DFT results

glassy In2O3, In atom (bonded to 5 O; to 6 O without the defect; 2.78 Å from the defect) at interstitial H (charge -1; as H on metal; nearest metals In at 1.9 Å, In at 2.0 Å, In at 2.8 Å, In at 3.0 Å and In at 3.3 Å) by LAK on r2SCAN geometries (remark: such values missed their lab check, which had only other elements; a learned potential made the glass; usually not the lowest form at this charge) -> C_Q (e²qQ/h) of ¹¹⁵In 334 MHz
single Co adatom on 1 ML pseudomorphic Co/Ru(0001) by PBEsol (remark: the same calculation in r2SCAN+rVV10 missed its lab check on metal adatoms; it's partly embedded in the top layer; the added element's arrangement is assumed) -> E_ads (vs. isolated atom, negative = bound) -4.901 eV
interstitial H in amorphous In-Si oxide (In:Si = 14:1), charge +1, as a hydroxyl whose O is bonded to In at 2.14 Å, In at 2.15 Å, In at 2.21 Å, with the next O 1.54 Å from H by r²SCAN (remark: a learned potential made the glass; this method's wavenumbers just missed their lab check) -> O-H stretching vibration wavenumber without anharmonic correction 2737 1/cm, O–H bond length 1.016 Å, Bader charge on H 0.63 e
Ge, substitutional nitrogen next to substitutional boron, total magnetic moment 0 μB for q = 0 and 1 μB for q = -1 by HSE06 + one-dimensional multiphonon theory (remark: the pair isn't bound at some charges; from an extrapolated curve; other routes probably dominate; such values missed their lab check badly, and real capture can be far faster) -> direct multiphonon hole capture cross-section at 150 K, charge state -1 1.3e-23 cm², direct multiphonon hole capture cross-section at 450 K, charge state -1 3.5e-19 cm², hole trapping coefficient at room temperature via direct multiphonon emission, trap charge state -1 prior to capture 1.4e-13 cm³/s, thermal activation energy of σp near 300 K, hole capture by the defect in charge state -1 0.25 eV
cubic Ir [Fm-3m, No. 225], (111) cleavage with C occupying interstitial sites on the fracture plane, 3.91 C atoms/nm² (1 per 4 primitive surface cells), charge-neutral supercell, cleaved between atomic layers 2.22 Å apart by RPBE on rescaled r2SCAN geometries (remark: not checked against measurements) -> rigid ΔW_sep per C atom (doped minus pure crystal) -1.54 eV, maximum traction under rigid separation (estimated at the r2SCAN peak-traction opening) 32.6 GPa, estimated change in peak cohesive stress (σ_max − σ_max,pure)/σ_max,pure at the r2SCAN peak-traction opening -12.6 %
CH3OH* → CH2OH* + H* on EtCp-precovered Rh(211) (1.7 EtCp/nm²), surface cell area 1.78 nm² by rev-vdW-DF2 (remark: this method missed its lab check on clean surfaces' barriers) -> forward activation barrier from the adsorbed reactant 0.54 eV, Ea,rev (from separately adsorbed products) 0.82 eV
an isolated pair of neutral Ta and Pb atoms, lowest electronic state found, head-on collision, by centre-of-mass energy by scalar-relativistic LDA (remark: not checked against measurements; lacks spin-orbit coupling, which matters here) -> internuclear separation at closest approach for E = 1 eV 2.027 Å, internuclear separation at closest approach for E = 3 eV 1.949 Å, internuclear separation at closest approach for E = 10 eV 1.781 Å, internuclear separation at closest approach for E = 30 eV 1.561 Å, internuclear separation at closest approach for E = 100 eV 1.280 Å
AlN (wurtzite), Zn content 12.5% and W content 4.17% of cation sites, zero stress, single Al40Zn6W2N48 SQS, homogeneous polarization switching via the nonpolar h-BN-like phase by LDA (remark: the same calculation in r2SCAN+rVV10 missed its lab check; real films switch at far lower fields) -> intrinsic coercive field from max. dE/dP along the path, forward switching 20.9 MV/cm, Ec (intrinsic, max. path slope, backward) 20.9 MV/cm
amorphous InGaO_x (In/Ga = 1/2), O atom (bonded to 1 In and 2 Ga; 2.48 Å from the defect) at interstitial H (charge -1; as H on metal; nearest metals Ga at 1.6 Å, Ga at 1.8 Å, Ga at 2.9 Å, Ga at 3.1 Å and In at 3.2 Å) by LAK on r2SCAN geometries (remark: such values missed their lab check; a learned potential made the glass; usually not the lowest form at this charge; includes a lasting rearrangement of the glass) -> ¹⁷O C_Q 4.69 MHz
pristine m-WO3(001) after substitution of S for 0.9 O/nm², 1.08 nm² surface cell by rev-vdW-DF2//r2SCAN+rVV10 -> vacuum level offset between the modified and unmodified surfaces (modified minus unmodified), referenced to the bulk-like region of the slab -0.25 eV
amorphous phase of In-Ga-Zn-O with 1:2:1 cation stoichiometry, Zn atom (bonded to 4 O; 3.23 Å from the defect) at interstitial H (charge +1; as a hydroxyl; nearest metals In at 2.6 Å, Zn at 2.7 Å, In at 2.8 Å, Zn at 2.9 Å and In at 3.0 Å) by HSE06 on r2SCAN geometries (remark: such values missed their lab check; a learned potential made the glass) -> nuclear quadrupole coupling constant C_Q of ⁶⁷Zn 32.4 MHz
reaction AlH3(N(CH3)3)* → AlH2(N(CH3)3)* + H* on Al-terminated Al3Ta(110) precovered with 7.2 Cl per nm², surface cell area 1.4 nm² by harmonic transition-state theory on r2SCAN+rVV10//rev-vdW-DF2 (remark: the same calculation in rev-vdW-DF2 missed its lab check on clean surfaces' barriers; the surface itself rearranges; an adsorbed state may be short-lived; the layer has a lower arrangement that the search missed; may include a further rebuilding of the surface; may be too fast, as any rise to the separated fragments isn't counted) -> lg(k_fwd/s⁻¹) at 200 °C 11.1, lg(k_fwd/s⁻¹) at 300 °C 11.4, lg(k_fwd/s⁻¹) at 400 °C 11.6